Formula; Space group; Case; Theory; Remark; Result
unsupported 5-cation-layer HfO2 (011) slab cleaved from the centrosymmetric orthorhombic Pbcn phase; -; indices based on a 4.9 × 5.7 × 5.2 Å unit cell, bare surfaces; r2SCAN+rVV10; "not checked against measurements; it may have no barrier to the lower form; only metastable; the k-mesh can miss a band edge"; "E_vac − E_VBM averaged over both surfaces 6.65 eV; E_vac − E_CBM averaged over both faces 1.96 eV; calculated band gap Eg (counting any surface states) 4.69 eV"
clean Ge(001)-2×1; -; reaction B (adatom) + Ge (top layer) → B (top layer) + Ge (adatom) (incorporation of an adatom), 2.56 nm² cell; HSE06-D3(BJ)//r2SCAN+rVV10; "not checked against measurements; includes a rearrangement of the surface"; E_incorp (negative if energetically favourable) -0.94 eV
β-Si3N4; P63/m; interstitial C, charge +4, atom: N with 1 C at 1.33 Å and 2 Si at 1.77 Å, 1.3 Å from the defect; r2SCAN; -; "ground-state partial charge on nitrogen from Bader analysis -1.80 e; defect-induced change in the Bader charge on nitrogen 0.51 e"
α-Ge; -; diffusion of interstitial ruthenium, path: the lowest for long-range travel, charge 0; HSE06; the same calculation in r2SCAN missed its lab check; "minimum eigenvalue of ΔPij = Pij(saddle) − ⟨Pij(ground state)⟩, averaged over orientations, P being the elastic dipole tensor (positive for expansion) 1.6 eV; middle eigenvalue of ΔP = P_saddle − ⟨P_ground state⟩, with ⟨ ⟩ the average over orientations (positive for lattice expansion) 3.0 eV; highest principal value of the activation elastic dipole tensor (saddle point minus orientation-averaged ground state, positive for expansion) 5.7 eV"
m-HfO2(001) on a-SiO2; -; "O atom (bonded to 1 Si at 1.63 Å and 2 Hf at 2.02 to 2.35 Å; 3.3 Å from the defect's centre; at the interface) at an O vacancy (charge -1; spin moment 1 μB; 0.2 Å into the monoclinic HfO2 from the interface) in a stack"; PBEsol ΔSCF on HSE06 geometries; "atoms' shifts narrowly missed their lab check; one small model of the interface; the mean of any spin-split line"; XPS binding-energy shift of O 1s from the same atom's defect-free value -0.30 eV
hexagonal Os; P63/mmc; isolated 1.19 nm thick (10-10) slab, 10-atomic-layer slab, Os termination on both sides, each cut 0.79 Å above the adjacent layer, 300 K, current ∥ [0001]; r2SCAN; "not checked against measurements; magnetic here, unlike the bulk, perhaps spuriously; functionals differ widely on its moments"; "ballistic Landauer conductance per width 15.6 G₀/nm; ballistic conductance normalised to cross-sectional area 1.02 ×10¹⁵ S/m²; conductance per unit cross section relative to bulk in the ballistic limit 0.711; conductivity normalised by its bulk value at the same constant τ 0.455; ratio of majority-spin to total ballistic conductance 53 %"
gas-phase dissociative ionization e⁻ + Ta(NtBu)(NEtMe)2 → Ta(NEtMe)2 + NtBu⁺ (rearranged) + 2 e⁻; -; -; r2SCAN-D4//ωB97X-D3(BJ); not checked against measurements; thermodynamic energy threshold E_thr at 0 K 11.75 eV
Ir(acac)3 adsorbed on Al/Ir-terminated IrAl(110); -; acac: acetylacetonate; detailed balance with unit sticking on optB88-vdW//rev-vdW-DF2; the same calculation in rev-vdW-DF2 missed its lab check on binding energies; "log10 of the thermal desorption rate constant k_des in s⁻¹ at 200 °C 6.4; log10 of the thermal desorption rate constant k_des in s⁻¹ at 300 °C 9.0; log10 of the thermal desorption rate constant k_des in s⁻¹ at 400 °C 10.9"